Relaxed structures from a DFT study of the reaction SiHCl3* → SiHCl2* + Cl* on Ni/Si-terminated NiSi(111) precovered with 1.7 CH2CHCH2 per nm²

They can include metastable forms and reference structures, such as a clean host or a free molecule. Learned potentials proposed many of the starting structures, and made any amorphous part.

A slab (C6H10Ni42Si48), relaxed in rev-vdW-DF2 with the first 51 atoms held:
106
Lattice="12.2077 0 0 -3.6401 9.4845 0 0 0 27.5" pbc="T T F"
Si 10.925 0.632 6
Si 5.643 3.794 6
Si 0.36 6.955 6
Ni 10.224 2.833 6.214
Ni 4.942 5.995 6.214
Ni -0.341 9.156 6.214
Si 5.426 0.475 6.349
Si 0.144 3.637 6.349
Si 7.069 6.798 6.349
Si 1.746 1.488 6.425
Si 8.671 4.65 6.425
Si 3.389 7.811 6.425
Ni 3.874 2.291 6.56
Ni -1.409 5.453 6.56
Ni 5.516 8.614 6.56
Si 8.455 1.331 6.774
Si 3.172 4.492 6.774
Si -2.11 7.654 6.774
Ni 6.365 2.25 7.511
Ni 1.083 5.412 7.511
Ni 8.008 8.573 7.511
Ni -0.119 1.743 7.78
Ni 6.806 4.905 7.78
Ni 1.523 8.066 7.78
Si 9.998 2.662 8.517
Si 4.716 5.824 8.517
Si -0.567 8.985 8.517
Ni 2.372 1.702 8.731
Ni 9.297 4.863 8.731
Ni 4.015 8.025 8.731
Si 6.102 0.357 8.942
Si 4.499 2.505 8.866
Si 0.82 3.518 8.942
Si -0.783 5.667 8.866
Si 7.745 6.68 8.942
Si 6.142 8.828 8.866
Ni 8.229 1.16 9.077
Ni 2.947 4.321 9.077
Ni -2.336 7.483 9.077
Si 0.603 0.2 9.291
Si 7.528 3.361 9.291
Si 2.246 6.522 9.291
Ni 10.721 1.119 10.028
Ni 5.438 4.28 10.028
Ni 0.156 7.441 10.028
Ni 4.236 0.612 10.296
Ni -1.046 3.773 10.296
Ni 5.879 6.934 10.296
Si 2.147 1.531 11.033
Si 9.072 4.692 11.033
Si 3.789 7.854 11.033
Ni 6.722 0.581 11.23
Ni 8.366 6.884 11.232
Ni 1.447 3.742 11.265
Si 8.851 1.337 11.426
Si 3.595 4.504 11.426
Si -0.108 5.546 11.426
Si -1.712 7.66 11.429
Si 5.199 2.374 11.496
Si 6.833 8.692 11.479
Ni 0.418 0.015 11.572
Ni 7.327 3.181 11.595
Ni 2.041 6.327 11.579
Si -0.291 2.235 11.712
Si 1.376 8.557 11.728
Si 6.596 5.396 11.777
Ni 9.722 3.095 12.595
Ni 4.485 6.304 12.551
Ni -0.785 9.406 12.581
Ni 3.297 2.584 12.837
Ni -1.983 5.752 12.818
Ni 4.953 8.943 12.856
Si 6.563 0.319 13.643
Si 1.238 3.361 13.649
Ni 0.476 5.579 13.635
Si 8.215 6.559 13.624
Ni 5.789 2.55 13.73
Ni 7.526 8.845 13.686
Ni -0.536 1.881 13.839
Ni 1.247 8.118 13.862
Si 1.079 0.386 14.032
Si 7.924 3.566 14.046
Si 4.217 4.358 14.022
Ni 6.338 5.126 13.956
Si 2.588 6.273 13.96
Si -0.921 7.41 14.03
Si 9.591 1.09 14.102
Si 4.187 0.904 14.237
Si 5.9 7.329 14.198
Si -1.185 4.093 14.254
C 1.944 0.037 15.76
C 8.969 1.694 15.828
C 8.792 3.219 15.779
C -1.527 7.994 15.773
C 3.271 0.798 15.925
C 10.108 3.997 15.944
H -2.483 7.504 16.017
H 8.018 1.198 16.076
H 3.083 1.841 16.233
H 9.903 5.036 16.251
H 1.232 0.357 16.542
H 8.066 3.551 16.543
H -0.778 7.674 16.52
H 9.718 1.394 16.583
H 3.902 0.329 16.7
H 10.746 3.541 16.722
